First-principles data

ordered MgZr0.5Ti0.5O3 (P21/c) by HSE (remark: doubtful: the cell and its end members may not have kept one structure) -> ΔH_mix relative to MgTiO3 (Pnma) and MgZrO3 (Pnma) 13.11 meV per atom
ordered MgZr0.75Ti0.25O3 (P-1) by optPBE-vdW (remark: doubtful: it includes the strain energy of another functional's geometry) -> ΔH_mix relative to MgTiO3 (Pnma) and MgZrO3 (Pnma) 8.959 meV per atom